* NbSn₄Hg₃Ag₈Se₁₆ [P1, No. 1]: r2SCAN+rVV10 crystallographic density Dx 6.30 g/cm3, energy above the lowest-energy combination of other phases 88 meV/atom, E_coh per atom 3.12 eV/atom
* ordered ZnSn₀.₅Ge₀.₅N₂ [Pmn2₁, No. 31]: HSE06 hybrid DFT computed lowest direct bandgap 1.94 eV
* V2SiO7 [Pa-3], interstitial C: r2SCAN meta-GGA relaxation volume Ω_rel of an interstitial carbon atom 10.4 Å^3, M_tot(host cell + one C atom) − M_tot(host cell) 4 μ_B
* AgSn3Se4 [Cmmm]: r2SCAN+rVV10 volume per atom 24.7 A^3/atom